Crystal; Case; Functional; Remark; B-O distance in the transition state (breaking bond) [Å]; Magnitude of the transition state's imaginary frequency (rigid slab) [cm-1]; Net Bader charge on the adsorbate in the transition state [e]; Zero-point correction to the forward barrier [eV]
BH2OC(CH3)(CHC(CH3)(O))* → BH2* + acac* on Rh(100); acac: acetylacetonate; rev-vdW-DF2; further bonds break past the saddle; 1.98; 345; -0.56; -0.05